DFT results

V_Ga near the HfO₂/GaAs(110) interface (3.3 Å into GaAs from interface 2, lower (110) face of GaAs against HfO₂, site bonded to 4 As) was studied in HSE06 hybrid DFT (remark: one site in one model; this method missed its lab check), where its A_iso(75As) of the atom with the highest spin population, q = 0 equals 284.7 MHz.